{"compound": "ScNi2In", "space_group": "Fm-3m", "system": "(001) top surface, current along [110], single crystal with fully diffuse surfaces", "method": "r2SCAN + a Boltzmann size-effect model", "remark": "not checked against measurements; its bulk resistivity comes from a calculation that missed its lab check", "thin-film resistivity at 295 K (5 nm thick) [μΩ cm]": 21.1, "thin-film resistivity at 295 K (10 nm thick) [μΩ cm]": 18.0, "thin-film resistivity at 295 K (20 nm thick) [μΩ cm]": 16.3}
{"compound": "F/α-cristobalite SiO₂(101) at a coverage of 4.9 nm⁻²", "system": "etch step (*O)3SiF + HCl(g) → (*O)2SiClF + *OH (HCl breaking the Si-O back bond), lateral cell size: 1.63 nm²", "method": "r2SCAN+rVV10", "remark": "charges from the smooth valence density", "total Bader charge of the atoms that came from the gas (at the transition state) [e]": -0.03, "total Bader charge of the atoms that came from the gas (with the products adsorbed) [e]": -0.03}